Simulation summary

Crystal, Space group, Method, Formation energy from the elements [eV/atom]
PtPd3La2Si4, #115, r2SCAN, -0.99